Computed values

Lu2CuPo2O6(SO4)2 in P-1; r2SCAN+U; size of the S NMR quadrupolar coupling C_Q: 1.97 MHz; highest nuclear quadrupole resonance frequency of sulfur: 0.991 MHz